{"formula": "monoclinic K2PbCd2Te4", "sg": "C2/m, No. 12", "xc": "r²SCAN", "electron effective mass [m_e]": 0.30}
{"formula": "tetragonal V3FeCo4", "sg": "I4/mmm, No. 139", "xc": "MACE-MPA-0 (machine-learned potential)", "elastic Debye temperature [K]": 400.0}
{"formula": "rhombohedral perovskite KNbO3", "case": "+2% biaxial strain in the (10-10) plane", "xc": "GW (G0W0 from LDA)", "calculated band gap [eV]": 3.7}
{"formula": "monoclinic Sc5InN6", "sg": "P2/m, No. 10", "xc": "PET-MAD-S 1.6 (machine-learned potential)", "volume [Å³/atom]": 12}
{"formula": "trigonal Al2B2P3As", "sg": "P3m1, No. 156", "xc": "HSE06", "remark": "without LO-TO splitting", "highest zone-center phonon [cm-1]": 749}
{"formula": "orthorhombic CsMg2Hg2As3", "sg": "Pmmm, No. 47", "xc": "r²SCAN", "volume [Å³/atom]": 27}
{"formula": "rhombohedral In3GaBP5", "sg": "R3m, No. 160", "xc": "PBEsol", "volume [Å³/atom]": 22}
{"formula": "rhombohedral CdAl4Sb4Se", "sg": "R3m, No. 160", "case": "+2.4% uniaxial strain along [11-20], other dimensions held", "xc": "HSE06", "calculated smallest direct gap [eV]": 1.432, "energy relative to the unstrained cell [meV/atom]": 4.921, "uniaxial stress, positive in tension [GPa]": 2.264}
{"formula": "tetragonal Mn7Sn", "sg": "I4/mmm, No. 139", "xc": "r²SCAN", "remark": "not the ground state; doubtful", "density of states within about 0.2 eV of the Fermi level [states/eV per atom]": 0.802, "spin polarisation near the Fermi level [%]": -29.77, "shear modulus (Hill average) [GPa]": 47.01, "Young's modulus (Hill average) [GPa]": 114.0, "elastic constant C11 [GPa]": 108.7, "elastic constant C12 [GPa]": 27.94}
{"formula": "monoclinic AgI4", "sg": "C2/m, No. 12", "xc": "LAK", "remark": "doubtful: it includes the strain energy of another functional's geometry", "formation energy [eV/atom]": -0.3}
{"formula": "Ba2CoHgO4", "sg": "P2/m", "xc": "r²SCAN", "magnetic moment [μB/atom]": 0.4}
{"formula": "MgCl2", "case": "atomically thin sheet", "xc": "PET-MAD-S 1.6 (machine-learned potential)", "lowest optical phonon at the zone centre (negative if imaginary) [cm⁻¹]": 154.1}
{"formula": "monoclinic InAl5P5Sb", "sg": "Cm, No. 8", "xc": "HSE06", "calculated band gap [eV]": 1.5}
{"formula": "cubic NbOs3", "sg": "Pm-3m, No. 221", "xc": "PBEsol+DMFT", "largest lasting moment of a d shell in the paramagnet [μB]": 0.056, "largest instantaneous moment of a d shell [μB]": 1.690, "mass enhancement of the quasiparticles": 1.010}
{"formula": "tetragonal MgIn2Se4", "sg": "I422, No. 97", "case": "at 4 GPa", "xc": "M11", "onset of strong absorption (10 per μm) [eV]": 6.263, "reflectance at 589 nm [%]": 14.75, "refractive index at 589 nm": 2.247, "extinction coefficient at 589 nm": 0.000, "refractive index at 193 nm": 2.851, "extinction coefficient at 193 nm": 0.170}
{"formula": "hexagonal Pd2Pb", "sg": "P63/mmc, No. 194", "xc": "rSCAN", "remark": "doubtful: the average over energy may be far from the value at the Fermi level itself, and can even change the other way", "density of states within about 0.2 eV of the Fermi level [states/eV per atom]": 0.475}
{"formula": "triclinic C7H6N4Te", "sg": "P-1, No. 2", "xc": "r2SCAN+D3(BJ)", "electron effective mass [m_e]": 3.07}
{"formula": "Zr10CrW", "sg": "P-1", "case": "+0.8% biaxial strain in the (001) plane", "xc": "HSE06", "density of states within about 0.4 eV of the Fermi level [states/eV per atom]": 0.987}
{"formula": "cubic Ni3AuSe", "sg": "Pm-3m, No. 221", "xc": "PBEsol", "formation energy [eV/atom]": 0.4}
{"formula": "YAuO2", "sg": "P63/mmc", "case": "+3% uniaxial strain along [11-20], other dimensions held", "xc": "SCAN", "hole mass (harmonic mean over directions) [m_e]": 0.745, "energy relative to the unstrained cell [meV/atom]": 7.755, "uniaxial stress, positive in tension [GPa]": 5.085}
{"formula": "cubic ordered Hf0.5Zr0.5Fe2", "sg": "F-43m, No. 216", "xc": "PET-OMat-S (machine-learned potential)", "volume [Å³/atom]": 14}
{"formula": "NbS", "sg": "P63/mmc", "case": "started as wurtzite", "xc": "RPA@r2SCAN", "formation energy [eV/atom]": -0.6}
{"formula": "CoAgBi6", "sg": "R-3", "xc": "LDA", "calculated band gap [eV]": 0.0}
{"formula": "trigonal Ru3Ir", "sg": "P3m1, No. 156", "case": "-2.4% biaxial strain in the (0001) plane", "xc": "PET-OMAD-S (machine-learned potential)", "volume [Å³/atom]": 13}
{"formula": "trigonal Ga3Se2S", "sg": "P3m1, No. 156", "case": "at 4 GPa", "xc": "rev-vdW-DF2", "calculated smallest direct gap [eV]": 0.852}
{"formula": "In3GaS4Te2", "sg": "Cm", "xc": "r²SCAN", "volume [Å³/atom]": 30}
{"formula": "rhombohedral TlMnF6", "sg": "R-3, No. 148", "xc": "PBEsol", "remark": "without LO-TO splitting", "highest zone-center phonon [cm-1]": 534}
{"formula": "cubic NpP", "sg": "Fm-3m, No. 225", "xc": "r²SCAN", "magnetic moment [μB/atom]": 1.9}
{"formula": "HfGeSi2O8", "sg": "P3", "xc": "PBEsol", "formation energy [eV/atom]": -2.7}
{"formula": "hexagonal CsCoBr3", "sg": "P63/mmc, No. 194", "xc": "PBEsol+DMFT", "largest lasting moment of a d shell in the paramagnet [μB]": 2.924, "largest instantaneous moment of a d shell [μB]": 2.939}
{"formula": "orthorhombic CaNiF5", "sg": "Immm, No. 71", "xc": "r²SCAN", "density [g/cm³]": 3.330, "mean distance to the nearest neighbour [Å]": 1.884, "lattice constant a [Å]": 3.915, "lattice constant b [Å]": 6.181, "lattice constant c [Å]": 7.986, "mean distance from the Ni site to its 6 nearest neighbours [Å]": 1.859}
{"formula": "hexagonal MnGe", "sg": "P6/mmm, No. 191", "xc": "PBEsol", "transverse speed of sound in a polycrystal [km/s]": 3.532, "elastic Debye temperature [K]": 478.0}